melt-quenched amorphous InGaZnO₄ (quench rate 270 K/ps), O atom (of a hydroxyl; neighbours Ga at 1.86 Å (which has 4 O), In at 2.20 Å (5 O); H at 0.967 Å; 0.97 Å from the defect) at interstitial H (charge -1; as a hydroxyl; nearest metals Ga at 2.5 Å, In at 2.7 Å, Zn at 3.0 Å, In at 3.4 Å and In at 3.5 Å)
functional: r2SCAN ΔSCF
remark: a learned potential made the glass; it may ionize in a larger cell; metals trap two of the electrons, and in HSE06 such forms are almost never as stable as charge +1; without the cell's charged background, about 0.2 eV higher per unit of positive charge
O 1s XPS binding energy shift vs. the mean over O atoms in the defect-free film: 2.09 eV

In-Ga-Zn oxide (amorphous, 1:3:6 metal atomic ratio), Zn atom (bonded to 4 O at 1.94 to 2.06 Å), sample 2, generated by quenching, no defect introduced
functional: r2SCAN with semicore states
remark: such values missed their lab check; a learned potential made the glass
⁶⁷Zn quadrupole coupling constant (C_Q): 30.9 MHz

monoclinic HfO₂(1̄11) hydroxylated to 2.3 bridged and 2.3 terminal OH groups/nm², F atom (bonded to Xe, and to Hf of the surface) of intact adsorbed XeF2, surface concentration Γ = 0.76 nm⁻²
functional: r2SCAN ΔSCF on r2SCAN+rVV10 geometries
remark: not checked against measurements; at best metastable, as a reacted form is lower; less sure, as electrons probably drifted into a level that the hole pulls down
F 1s BE shift (reference: F attached to Xe in XeF₂ vapor): -0.76 eV
final-state contribution to the F 1s core-level shift relative to F bonded to Xe in gas-phase XeF₂: -1.69 eV

Sr-doped rutile TiO₂ with 1 Sr replacing Ti and 2 interstitial H per 8 formula units, most stable configuration found, fully relaxed cell, monoclinic Cm, parent rutile axes with a ≤ b, monodomain, constant strain, T = 0 K
functional: DFT-LDA
remark: the same calculation in r2SCAN+rVV10 missed its lab check; the rutile cell is partly reconstructed; functionals disagree on how polar it is; one mode may be slightly unstable; undoped rutile TiO2 comes out much too soft
Tr(ε_static)/3: 48.1
static dielectric tensor component εaa: 44.2
zero-frequency dielectric constant for E ∥ b: 55.5
static permittivity εc: 44.7

the gas-phase dissociative electron attachment e⁻ + ZnH(NiPr2) → ZnH + NiPr2⁻
functional: ωB97M-V//ωB97X-D3(BJ)
remark: not checked against measurements
thermodynamic threshold energy at 0 K: 2.35 eV

bare Ge(100) p(2×2) surface with tilted dimers, Si atom (in H2ISi; bonded to 2 H and I, and to Ge of the surface) of reacted SiH2I2 (split into H2ISi (on Ge) and I (on Ge)), surface concentration Γ = 0.78 nm⁻²
functional: r2SCAN on r2SCAN+rVV10 geometries
remark: other products may be lower; less sure, as electrons probably drifted into a level that the hole pulls down
Bader atomic charge q(Si) in the core-hole final state, hole charge counted: 0.77 e
screening electrons gained by the adsorbate with the core hole (Bader count, which overstates charge transfer): 0.74

gas-phase reaction Sb(NMe2) → Sb + NMe2
functional: PBE0-D3(BJ)
remark: a ground state's spin is unsure
Sb-N bond distance to the departing ligand in the reactant complex: 2.015 angstrom
total bond order to the leaving ligand (Wiberg-Mayer analysis): 1.06
relaxed force constant of the cleaved bond, before cleavage: 286 N/m
Bader charge of the leaving ligand in the reactant: -0.47 e
vertical electronic dissociation energy (unrelaxed fragments): 189 kJ/mol

α-cristobalite SiO2(101) with 4.9 single silanols per nm², (dimethylamino)trimethylsilane adsorbed, 1.63 nm² cell
functional: transition-state theory on optB88-vdW//r2SCAN+rVV10
remark: not checked against measurements
Arrhenius activation energy of molecular desorption at 250 °C: 1.09 eV
log10 of the rate constant for non-dissociative desorption in s⁻¹ at 150 °C: 5.0
log10 of the rate constant for non-dissociative desorption in s⁻¹ at 250 °C: 7.5
log10 of the rate constant for non-dissociative desorption in s⁻¹ at 350 °C: 9.2
log10 of the rate constant for non-dissociative desorption in s⁻¹ at 450 °C: 10.4

bare W(110) surface, (cyclopentadienyl)tris(dimethylamido)hafnium adsorbed on a full inhibitor layer of trichloro(propyl)silane (bound by Si(nPr)Cl3 → SiC3H7* + 3 Cl*; 1.3 per nm²), supercell area 1.48 nm², p_gas = 10 Pa
functional: transition-state theory on r2SCAN+rVV10
remark: not checked against measurements; the inhibitors move aside, over an unknown barrier; with estimated vibrations
log10 of the equilibrium site occupancy (fraction of sites) by the intact molecule at 250 °C, neglecting reactions: -9.4

In-Ga-Zn oxide (amorphous, 5:1:6 metal atomic ratio), O atom (bonded to 2 In and 2 Zn; 2.68 Å from the defect) at an O vacancy holding two H (charge +2; as one H on metal and a hydroxyl; the missing O was bonded to 3 In; nearest metals In at 2.0 Å, In at 2.3 Å, In at 2.6 Å, In at 2.9 Å and In at 3.3 Å)
functional: r2SCAN meta-GGA
remark: not checked against measurements; a learned potential made the glass; without the cell's charged background, about 0.2 eV higher per unit of positive charge; with the core hole its sign may differ
O 1s BE shift (initial state only) vs. mean O BE of the defect-free film: 0.02 eV
initial-state O 1s core-level shift (CLS) from the same atom's binding energy in the pristine structure: 0.24 eV

isolated neutral C–Sb diatomic system, lowest electronic state located, positive if the negative end points away from Sb
functional: scalar-relativistic r2SCAN
dipole moment at R = 1.8 Å: 1.96 D

tetragonal rutile SnO₂, Oᵢ, defect charge 0, C2 point symmetry
functional: r2SCAN meta-GGA
O–O bond length at the defect: 1.494 angstrom
total spin moment m_spin: 0 μB

the gas-phase dissociative ionization e⁻ + BF3(NHMe2) → BF3⁺ + HNMe2 + 2 e⁻
functional: B2GP-PLYP-D3(BJ)//ωB97X-D3(BJ)
remark: not checked against measurements
thermodynamic threshold energy at 0 K: 16.63 eV

hcp Ru (213̄1) twin boundary, P segregant, preferred interstitial site, areal solute density 1/0.93 nm⁻²
functional: r2SCAN meta-GGA
remark: this method missed its lab check
segregation energy ΔE_seg from a bulk Ru substitutional site (negative if bound): -2.00 eV

tetragonal (P42/nmc) ZrO2 with Ge on 6.25% of the cation sites, clamped to the polar phase's (001) plane at +1% biaxial strain, in its own lowest orientation, one quasi-random Zr30Ge2O64 cell
functional: r2SCAN meta-GGA
remark: not checked against measurements; the tetragonal cell is distorted, and is tetragonal only on average
calculated bandgap (counting any defect levels): 4.7 eV

bare Mo(110) surface, reaction MoCl5 → MoCl4* + Cl* at a full inhibitor layer of methanesulfonic acid (bound by MeSO3H → CH3SO3* + ½ H2; 5.9 per nm²), less one molecule per cell,, supercell area of 1.54 nm²
functional: rev-vdW-DF2//r2SCAN+rVV10
remark: not checked against measurements; a higher saddle may lie on the way; an unconfirmed saddle; the reference layer relaxed to a lower form
ETS relative to the separated reactants: -0.12 eV